DFT (PBE) gives HfNbO4 in P-4m2, tetragonal a cell volume per atom of 11 A^3/atom.
Stillinger-Weber (force field) gives HgZnS$_2$ in P3m1 (-1% equibiaxial strain in (11$\bar{2}$0)) a cell volume per atom of 22 A^3/atom.
DFT (PBEsol) gives MoPt in P$\bar{6}$m2 a cell volume per atom of 15 A^3/atom.
DFT (LDA) predicts that AlB5N6 in Cm (+1.6% biaxial strain in the (001) plane) has a cell volume per atom of 7 A^3/atom.